Compound & Symmetry & Case & expt. & Method & Remark & Result \\
\hline
rhombohedral ZrRb2Cl6 & R-3 & +3.6% (11-20) biaxial strain & unstrained ZrRb2Cl6 (Fm-3m): density = 2.94 g/cm³ (298 K) & r2SCAN+D3(BJ) & - & unit cell dimension c 18.10 Å; mass per unit volume 2.918 g/cm^3; mean distance to the closest neighbouring atom 2.698 Å; minimum distance from Zr to its nearest neighbors 2.471 Å; longest center-to-vertex distance in the Zr coordination polyhedron 2.482 Å; strain along the (11-20) plane normal -1.937 % \\
TlSnGaF6 & P3 & - & - & DFT (PBEsol) & doubtful & unit cell dimension c 5.432 Å \\
tetragonal HfGeSe4 & I41/a & -1.2% strain applied along the [100] axis & - & DFT (r2SCAN) & - & unit cell dimension c 14.00 Å; mass per unit volume 6.905 g/cm^3; mean distance to the closest neighbouring atom 2.472 Å; minimum distance from Hf to its nearest neighbors 2.698 Å; longest center-to-vertex distance in the Hf coordination polyhedron 2.908 Å; mean strain normal to the load axis 0.375 % \\
rhombohedral BiLi2CsBr6 & R-3 & +0.5% (10-10) biaxial strain & - & DFT (r2SCAN) & - & unit cell dimension c 26.43 Å; mass per unit volume 3.686 g/cm^3; mean distance to the closest neighbouring atom 2.850 Å; minimum distance from Br to its nearest neighbors 2.742 Å; longest center-to-vertex distance in the Br coordination polyhedron 2.873 Å; strain along the (10-10) plane normal -0.271 % \\
HfTiCu & I4mm & -3% uniaxial strain along [100] & - & DFT (r2SCAN) & - & unit cell dimension c 10.98 Å; mass per unit volume 9.636 g/cm^3; mean distance to the closest neighbouring atom 2.719 Å; minimum distance from Ti to its nearest neighbors 2.648 Å; longest center-to-vertex distance in the Ti coordination polyhedron 3.472 Å; mean strain normal to the load axis 0.943 % \\
tetragonal InBSb2 & P-4m2 & +1% strain applied along the [100] axis & - & DFT (r2SCAN) & - & unit cell dimension c 12.22 Å; mass per unit volume 5.907 g/cm^3; mean distance to the closest neighbouring atom 2.525 Å; minimum distance from B to its nearest neighbors 2.382 Å; longest center-to-vertex distance in the B coordination polyhedron 2.404 Å; mean strain normal to the load axis -0.266 % \\
rhombohedral Na3TeO3F3 & R3 & under 6 GPa & - & hybrid DFT (HSE06) & doubtful: two programs disagree under PBEsol & unit cell dimension c 13.81 Å; minimum distance from F to its nearest neighbors 2.002 Å; longest center-to-vertex distance in the F coordination polyhedron 2.002 Å \\
trigonal Zn3Hg3S4Se2 & P3m1 & - & - & DFT (r2SCAN) & doubtful: two programs disagree under PBEsol & unit cell dimension c 20.12 Å \\
monoclinic InAuTe4 & C2/m & -3% (001) biaxial strain & - & DFT (PBEsol) & doubtful & unit cell dimension c 7.276 Å; mass per unit volume 8.428 g/cm^3; minimum distance from In to its nearest neighbors 2.888 Å; longest center-to-vertex distance in the In coordination polyhedron 3.014 Å; strain along the (001) plane normal 4.347 % \\
NaSbSe2 & R-3m & +0.75% biaxial strain in the (11-20) plane & unstrained NaSbSe2 (β, NaCl type, high-temperature modification, Fm-3m): density = 4.73 g/cm³ (X-ray density) & hybrid DFT (HSE06) & - & unit cell dimension c 21.32 Å; mass per unit volume 4.816 g/cm^3; mean distance to the closest neighbouring atom 2.923 Å; minimum distance from Na to its nearest neighbors 3.049 Å; longest center-to-vertex distance in the Na coordination polyhedron 3.073 Å; strain along the (11-20) plane normal -0.400 % \\
rhombohedral Al2Ga3N4P & R3m & +0.5% (10-10) biaxial strain & - & DFT (r2SCAN) & - & unit cell dimension c 40.95 Å; mass per unit volume 4.624 g/cm^3; mean distance to the closest neighbouring atom 1.961 Å; minimum distance from N to its nearest neighbors 1.898 Å; longest center-to-vertex distance in the N coordination polyhedron 1.991 Å; strain along the (10-10) plane normal -0.357 % \\
tetragonal BeBa2N2 & I4/mmm & +1.5% strain applied along the [100] axis & - & DFT (r2SCAN) & - & unit cell dimension c 12.10 Å; mass per unit volume 5.019 g/cm^3; mean distance to the closest neighbouring atom 1.999 Å; minimum distance from N to its nearest neighbors 1.544 Å; longest center-to-vertex distance in the N coordination polyhedron 1.544 Å; mean strain normal to the load axis -0.315 % \\
WRu3Al2 & P4/mmm & +1% biaxial strain in the (100) plane & - & DFT (r2SCAN) & - & unit cell dimension c 9.205 Å; mass per unit volume 10.73 g/cm^3; mean distance to the closest neighbouring atom 2.607 Å; minimum distance from Al to its nearest neighbors 2.567 Å; longest center-to-vertex distance in the Al coordination polyhedron 3.174 Å; strain along the (100) plane normal -0.932 % \\
rhombohedral GaTe & R-3m & -1.5% strain applied along the [11-20] axis & unstrained GaTe (monoclinic, C2/m): density = 5.44 g/cm³ & r2SCAN+D3(BJ) & - & unit cell dimension c 25.37 Å; mass per unit volume 5.427 g/cm^3; mean distance to the closest neighbouring atom 2.535 Å; minimum distance from Te to its nearest neighbors 2.656 Å; longest center-to-vertex distance in the Te coordination polyhedron 2.668 Å; mean strain normal to the load axis 0.315 % \\
tetragonal Sn3CuBa & I4mm & +1% (100) biaxial strain & - & DFT (r2SCAN) & - & unit cell dimension c 11.12 Å; mass per unit volume 6.816 g/cm^3; mean distance to the closest neighbouring atom 2.873 Å; minimum distance from Ba to its nearest neighbors 3.635 Å; longest center-to-vertex distance in the Ba coordination polyhedron 3.913 Å; strain along the (100) plane normal -1.182 % \\
monoclinic ordered Sn0.5Ge0.5Se2 & C2 & -3% strain applied along the [100] axis & - & hybrid DFT (HSE06) & - & unit cell dimension c 10.09 Å; mass per unit volume 4.602 g/cm^3; mean distance to the closest neighbouring atom 2.393 Å; minimum distance from Ge to its nearest neighbors 2.362 Å; longest center-to-vertex distance in the Ge coordination polyhedron 2.363 Å; mean strain normal to the load axis 0.691 % \\